Simulation summary

With Boltzmann equation in the hybrid HSE06, we obtain for TiV(PO4)2 [C2/m] (temperature: 300) an avg. phonon linewidth/frequency (300 K, BTE, HSE06) of 1.07 % and a relative coherence contribution to the lattice thermal conductivity at 300 K (BTE, HSE06) of 1.87 %. Calculations on V2Si2O7 [P-1] (temperature: 300) with Boltzmann equation in the hybrid HSE06 yield an avg. phonon linewidth/frequency (300 K, BTE, HSE06) of 2.53 % and a relative coherence contribution to the lattice thermal conductivity at 300 K (BTE, HSE06) of 7.07 %. Calculations on CuHg2InSe4 [I-42m] (temperature: 300) with Boltzmann equation in the hybrid HSE06 yield an avg. phonon linewidth/frequency (300 K, BTE, HSE06) of 4.68 % and a relative coherence contribution to the lattice thermal conductivity at 300 K (BTE, HSE06) of 6.54 %. With Boltzmann equation in the hybrid HSE06, we obtain for GdAgTe2 [P-421m] (temperature: 300) an avg. phonon linewidth/frequency (300 K, BTE, HSE06) of 5.20 % and a relative coherence contribution to the lattice thermal conductivity at 300 K (BTE, HSE06) of 14.69 %. Calculations on PtSiSb [Pbca] (temperature: 300) with Boltzmann equation in the hybrid HSE06 yield an avg. phonon linewidth/frequency (300 K, BTE, HSE06) of 0.45 % and a relative coherence contribution to the lattice thermal conductivity at 300 K (BTE, HSE06) of 0.55 %. With Boltzmann equation in the hybrid HSE06, we obtain for ScCrTeO6 [P321] (temperature: 300) an avg. phonon linewidth/frequency (300 K, BTE, HSE06) of 0.84 % and a relative coherence contribution to the lattice thermal conductivity at 300 K (BTE, HSE06) of 3.62 %. Calculations on Ca6OS5 [C2/m] with Boltzmann equation in the hybrid HSE06 yield an avg. phonon linewidth/frequency (300 K, BTE, HSE06) of 20.35 %. With Boltzmann equation in the hybrid HSE06, we obtain for Cu3MgV4O14 [P1] (temperature: 300) an avg. phonon linewidth/frequency (300 K, BTE, HSE06) of 3.58 % and a relative coherence contribution to the lattice thermal conductivity at 300 K (BTE, HSE06) of 29.20 %. With Boltzmann equation in the hybrid HSE06, we obtain for NiMnP2O7 [C2] (temperature: 300) an avg. phonon linewidth/frequency (300 K, BTE, HSE06) of 8.85 %. Calculations on cubic perovskite rubidium nickel fluoride (temperature: 300, grain: 20) with Boltzmann equation in the hybrid HSE06 yield an avg. phonon linewidth/frequency (300 K, BTE, HSE06) of 2.98 % and a relative coherence contribution to the lattice thermal conductivity at 300 K (BTE, HSE06) of 5.66 %. With Boltzmann equation in the hybrid HSE06, we obtain for ZnNi9O10 [P-1] an avg. phonon linewidth/frequency (300 K, BTE, HSE06) of 2.00 %. Calculations on VB2O4 [C2/c] (temperature: 300) with Boltzmann equation in the hybrid HSE06 yield an avg. phonon linewidth/frequency (300 K, BTE, HSE06) of 0.46 % and a relative coherence contribution to the lattice thermal conductivity at 300 K (BTE, HSE06) of 0.80 %. Calculations on La2SnTe [C2/c] with Boltzmann equation in the hybrid HSE06 yield an avg. phonon linewidth/frequency (300 K, BTE, HSE06) of 0.45 %. With Boltzmann equation in the hybrid HSE06, we obtain for Mo2O3 [R-3c] (temperature: 300) an avg. phonon linewidth/frequency (300 K, BTE, HSE06) of 2.29 % and a relative coherence contribution to the lattice thermal conductivity at 300 K (BTE, HSE06) of 4.39 %. Calculations on In2SnTe [I-42d] (temperature: 300) with Boltzmann equation in the hybrid HSE06 yield an avg. phonon linewidth/frequency (300 K, BTE, HSE06) of 1.84 % and a relative coherence contribution to the lattice thermal conductivity at 300 K (BTE, HSE06) of 2.37 %. Calculations on NaBa2ReO6 [I4/m] (temperature: 300) with Boltzmann equation in the hybrid HSE06 yield an avg. phonon linewidth/frequency (300 K, BTE, HSE06) of 8.21 %.